Within HISS, Hg_{Si} in α-quartz O2Si (M_tot = 1 μ_B at q = -1, M_tot = 0 μ_B at q = -2, metastable state at q = -1) (remark: such values missed their lab check) is found to have a relaxation energy (charge -1, from the geometry of charge -2) of 1.06 eV and a relaxation energy (charge -2, from the geometry of charge -1) of 1.26 eV. S_{O} in monoclinic HfO2 (at the O site with 3 Hf neighbors (average distance 2.08 Å), spin moment 0 μB in the +8 charge state and 1 μB in the +7 charge state) was studied in HSE (remark: it has rearranged away from the named sites; the same atoms are lower as another defect; one charge is never the lowest (negative U); an unsure charge correction; such values missed their lab check), where its relaxation energy (charge +8, from the geometry of charge +7) equals 3.02 eV and its relaxation energy (charge +7, from the geometry of charge +8) equals 2.69 eV. Interstitial Fe in β-Si3N4 in P63/m (net spin 4 μB at charge +2 and 3 μB at charge +1) was studied in DD-r2SCAN (remark: such values missed their lab check), where its relaxation energy (charge +2, from the geometry of charge +1) equals 0.62 eV, its Huang Rhys factor (charge +2, from the geometry of charge +1) equals 7.1, its effective phonon energy (charge +2, along the +2/+1 configuration coordinate) equals 76 meV, its relaxation energy (charge +1, from the geometry of charge +2) equals 0.61 eV, its Huang Rhys factor (charge +1, from the geometry of charge +2) equals 7.1 and its effective phonon energy (charge +1, along the +2/+1 configuration coordinate) equals 74 meV. W_{i} in 4H-CSi in P6_3mc (N↑ − N↓ equivalent to 1 μB at q = +1 and 0 μB at q = 0) was studied in DD-r2SCAN (remark: such values missed their lab check), where its relaxation energy (charge +1, from the geometry of charge 0) equals 0.45 eV, its Huang Rhys factor (charge +1, from the geometry of charge 0) equals 11, its effective phonon energy (charge +1, along the +1/0 configuration coordinate) equals 37 meV, its relaxation energy (charge 0, from the geometry of charge +1) equals 0.43 eV, its Huang Rhys factor (charge 0, from the geometry of charge +1) equals 8.7 and its effective phonon energy (charge 0, along the +1/0 configuration coordinate) equals 42 meV.